DFT results

Formula, Case, Functional, Remark, Peak emission energy E_em for electron capture at charge -1 (if radiative) [eV]
alpha-Si3N4, "Sr on the Si site (Sr_Si), 6c Wyckoff site, 4 N neighbors, mean distance 1.74 Å", r²SCAN with HSE06 band edges + a polaron self-interaction correction, a charge may not be stable; such peaks were too low in GaN, 2.08